4H-silicon carbide [P63mc, #186], substitutional B on the Si site paired with substitutional Mg on the Si site (BSi–MgSi), 4H polytype, charge +1, spin 1, on the quasi-cubic site of Si and the quasi-cubic site of Si, about C1 symmetry, nucleus: C with 4 Si at 1.88 to 1.90 Å, 2.93 Å from the atom with the most spin
functional: r2SCAN on HSE06 geometries
atomic spin population (Voronoi partitioning): 0.060 electrons